Compound  Case  Method  Remark  Result
(101) face of α-cristobalite (SiO2) bearing 4.9 single silanols (≡Si–OH) per square nanometre  reaction O-AlMe2* + H2 → O-AlHMe* + CH4 (co-reactant's ligand exchange; following O-H* + AlMe3 → O-AlMe2* + CH4; the grafted Al is bonded to one O and one OH of the surface), simulation box cross-sectional area: 1.63 nm2  HSE06-D3(BJ)//r²SCAN+rVV10 with a ωB97M-V cluster correction  r2SCAN+rVV10 missed its lab check on barriers  transition-state energy above the adsorbed reactants 1.88 eV; relative energy of the TS (separated reactants = 0) 1.82 eV; backward activation energy from the adsorbed product complex 1.55 eV
a-Si3N4 with 4.3 NH2/nm² and 4.3 NH/nm²  etch step (*N)3SiF + HF(g) → (*N)2SiF2 + *NH (HF breaking the Si-N back bond, with a neighbouring group of the surface as the proton's relay), at the Si atom initially bonded to one F (1.60 Å) and three N (1.73, 1.76, 1.78 Å), 1.78 Å bond cleaved, 1.16 nm² surface cell  r²SCAN+rVV10  this method missed its lab check on barriers; a higher saddle may lie on the way; its edge-sharing tetrahedra may be unusually reactive; one patch of a glass that a learned potential made; one site of one small amorphous model; the surface is metastable, as it has a lower form  intrinsic activation barrier (referenced to the adsorbed reactants) 1.48 eV; relative TS energy (separated reactants = 0) 0.62 eV; reverse barrier height 2.70 eV
Ge(111) with one H on each top Ge atom  etch step Br2(g) → Br (on a further Ge and a further Ge) + Br (on a further H), with the surface's Ge-Ge and Ge-H parted, which frees HBr (the first reaction of Br2 near the Ge-Ge back bond of (*Ge)GeBr3; once the site has reacted with 2 HBr), periodic surface cell, 1.25 nm² in area  r²SCAN+rVV10  this method missed its lab check on barriers; a lower path may exist; another bond may react more easily; the saddle may be that of another motion  ΔE‡ relative to the adsorbed state 0.97 eV; transition-state energy vs. reactants at infinite separation 0.53 eV; activation energy of the reverse reaction 0.43 eV; overall energy barrier (largest energy rise from any state to any later state) 0.97 eV
adsorbate-free amorphous Al2O3  etch step CHF3(g) → CF2 (near the surface, with no covalent bond to it) + F (on 1 Al) + H (on 1 O) (CHF3 breaking its C-F bond), simulation box with 1.11 nm² in-plane area  rev-vdW-DF2//r²SCAN+rVV10  not checked against measurements; one patch of a glass that a learned potential made; other bonds change too  intrinsic activation barrier (referenced to the adsorbed reactants) 0.51 eV; relative TS energy (separated reactants = 0) -0.01 eV; reverse barrier height 0.23 eV
(111)-oriented Si with 100% of its top-layer atoms carrying one OH apiece  etch step (*Si)3Si(OH) + HF(g) + H2O(g) → (*Si)2SiF(OH) + *SiH + H2O(g) (HF breaking the Si-Si back bond, with H2O as the proton's relay), simulation box with 1.15 nm² in-plane area  HSE06-D3(BJ)//r²SCAN+rVV10  r2SCAN+rVV10 missed its lab check on barriers; a higher saddle may lie on the way  intrinsic activation barrier (referenced to the adsorbed reactants) 2.18 eV; relative TS energy (separated reactants = 0) 0.55 eV; backward barrier from the surface-bound products 1.66 eV
hydroxylated hexagonal-phase La2O3 (0001) (OH coverage = 10.0 nm⁻²)  reaction O-La(C5H5)2* + H2O → O-La(C5H5)(OH)* + CpH (co-reactant's ligand exchange; following O-H* + LaCp3 → O-La(C5H5)2* + CpH; the grafted La is bonded to one O and two OH of the surface), slab model with a 1.20 nm² lateral cell  ωB97M-V//r²SCAN+rVV10  r2SCAN+rVV10 missed its lab check on barriers; the barrier may be largely the molecule's release from another site; the reference surface relaxed to a lower form; the surface rearranged as it relaxed  transition-state energy relative to the adsorbed state 1.12 eV; saddle-point energy relative to the separated reactants 0.18 eV; backward barrier from the adsorbed products 0.56 eV; effective energy barrier including the desorption step (largest climb from any state to any later state) 1.21 eV
monoclinic HfO2(001) hydroxylated to 7.6 bridging OH/nm²  reaction O-H* + O-BCl2* → (O)2BCl* + HCl (later ligand exchange; following O-H* + BCl3 → O-BCl2* + HCl; the grafted B is bonded to two O of the surface), simulation box cross-sectional area: 1.06 nm2  RPBE//r²SCAN+rVV10  r2SCAN+rVV10 missed its lab check on barriers; a lower path may exist; the initial surface has a lower form; the products lie above the transition state; the saddle covers only part of the step  activation energy E_a 0.41 eV
Si0.5Ge0.5(100) terminated by Si(OH)–Ge(H) dimers, on alternate sides of the row  etch step (*GeH)(*Si)2Si(OH) + HCl(g) → (*GeH)(*Si)SiCl(OH) + *SiH (HCl breaking the Si-Si back bond), one Si whose initial neighbour distances are O 1.66, Si 2.35, Si 2.37, Ge 2.47 Å, in a 1.22 nm² cell  RPBE//r²SCAN+rVV10  r2SCAN+rVV10 missed its lab check on barriers; a lower path may exist; one random arrangement of the alloy  ΔE‡ relative to the adsorbed state 1.79 eV; transition-state energy vs. reactants at infinite separation 1.66 eV; activation energy of the reverse reaction 1.72 eV